## TlBiO3 (R-3)
HSE06 results
calculated smallest direct gap: 2.14 eV

## O16 Re1 Tc3 Tl2 (P-1)
HSE06 results
calculated smallest direct gap: 2.91 eV
calculated band gap with SOC: 2.90 eV

## Ba2 Cu1 O3 Sc1 Te1 (P4/nmm)
HSE06 results
calculated smallest direct gap: 2.13 eV
calculated band gap with SOC: 1.90 eV

## Cd10 F4 O4 P2 S9 (P-4)
HSE06 results
calculated smallest direct gap: 2.28 eV

## La3 O7 V1 (Pnma)
HSE06 results
calculated smallest direct gap: 3.62 eV
calculated band gap with SOC: 3.60 eV

## Ag1 Np1 O4 (Pbcm)
HSE06 results
calculated smallest direct gap: 2.09 eV

## Cl6 Mg1 Rb4 (R-3c)
HSE06 results
calculated smallest direct gap: 6.26 eV

## F3 Sn1 (R-3)
HSE06 results
calculated smallest direct gap: 4.74 eV
calculated band gap with SOC: 4.47 eV

## Mg2 O4 Pb1 (Fd-3m)
HSE06 results
calculated smallest direct gap: 2.12 eV

## Be2 S1 Te1 (Pna21)
HSE06 results
calculated smallest direct gap: 3.66 eV

## hexagonal lanthanum oxysulphide (P-3m1)
HSE06 results
calculated smallest direct gap: 4.45 eV
calculated band gap with SOC: 4.08 eV

## LuAuO2 (R-3m)
HSE06 results
calculated smallest direct gap: 3.52 eV

## As1 Be1 N3 Zn1 (Cc)
HSE06 results
calculated smallest direct gap: 4.36 eV
calculated band gap with SOC: 4.36 eV
density: 5.35 g/cc
energy above the convex hull of competing phases: 102 meV/atom

## Cd1 S2 Zn1 (I-42d)
HSE06 results
calculated smallest direct gap: 2.64 eV
calculated band gap with SOC: 2.62 eV

## Ba1 O15 Tl3 V5 (P-1)
HSE06 results
calculated smallest direct gap: 3.67 eV

## Cs1 Na2 P11 (P21)
HSE06 results
calculated smallest direct gap: 2.59 eV
calculated band gap with SOC: 2.53 eV